short-circuited Ru(0001)/Pca2_1-HfO2(111)/Ru(0001) heterostructure, 6 cation planes thick, hcp Ru strained to fit the film, abrupt single-domain model, polarization counted from cubic fluorite, with 1/2 O added for each outermost cation at its top interface by r2SCAN+rVV10 (remark: not checked against measurements) → shift in the average of the top and bottom electron barriers on switching the polarization from down to up 0.00 eV, up-polarity energy with respect to down polarity -0.53 J/m2, first-order estimate of the voltage applied to the top electrode for equal stability of both polarities 0.78 V